Simulation summary

* LaPd5 on gallium nitride (000-1): r²SCAN areal energy density of the interface 0.88 J m-2
* vanadium aluminum carbide (0001)/rhombohedral germanium telluride (11-20): r2SCAN+rVV10 with HSE06 band edges (remark: this method failed a lab check: a barrier's change between two metals on one substrate) n-type barrier height 0.41 eV
* hexagonal cadmium selenide (11-20) on a Ba2HfS4(110) substrate: r2SCAN+rVV10 W_sep 0.47 J m-2, minimum atom–atom distance between film and substrate 2.68 angstrom, interface dipole 1.08 eV
* copper(100)–ML molybdenum ditelluride interface: r2SCAN+rVV10 with HSE06 band edges (remark: this method failed a lab check: a barrier's change between two contacts, against spectra) n-type barrier height 0.542 eV, p-type barrier height 0.834 eV